With transition-state theory on rev-vdW-DF2//r2SCAN+rVV10, we obtain for bis(ethylbenzene)molybdenum adsorbed on a full inhibitor layer of butylphosphonic acid (bound by BuPO3H2 + OH* → PC4H10O3* + H2O; 5.4 per nm²), less one molecule per cell, on amorphous Al<sub>2</sub>O<sub>3</sub> surface with an OH density of 7.2 nm⁻² (1.11 nm² cell) (remark: not checked against measurements; crowded by its periodic images; one patch of a glass that a learned potential made; the reference layer relaxed to a lower form; the slab has a lower form; with estimated vibrations) an Arrhenius E<sub>a</sub> for molecular desorption at 250 °C of 0.73 eV, a decadic logarithm of the molecular desorption rate constant in s⁻¹ at 150 °C of 9.7, a decadic logarithm of the molecular desorption rate constant in s⁻¹ at 250 °C of 11.4 and a decadic logarithm of the molecular desorption rate constant in s⁻¹ at 350 °C of 12.5.
With transition-state theory on r2SCAN+rVV10, we obtain for (cyclopentadienyl)tris(dimethylamido)hafnium adsorbed on a full inhibitor layer of butyltrihydroxysilane (bound by Si(nBu)(OH)3 + NH2* → SiC4H11O3* + NH3; 3.4 per nm²), less one molecule per cell, on a-Si<sub>3</sub>N<sub>4</sub> slab terminated by NH<sub>2</sub> (4.3 nm⁻²) and NH (4.3 nm⁻²) (1.16 nm² cell) (remark: not checked against measurements; one patch of a glass that a learned potential made; the reference layer relaxed to a lower form; the slab has a lower form; with estimated vibrations) an Arrhenius E<sub>a</sub> for molecular desorption at 250 °C of 1.02 eV, a base-10 logarithm of the Arrhenius A factor for non-dissociative desorption in s⁻¹ at 250 °C of 19.1, a decadic logarithm of the molecular desorption rate constant in s⁻¹ at 150 °C of 7.0, a decadic logarithm of the molecular desorption rate constant in s⁻¹ at 250 °C of 9.3 and a decadic logarithm of the molecular desorption rate constant in s⁻¹ at 350 °C of 10.9.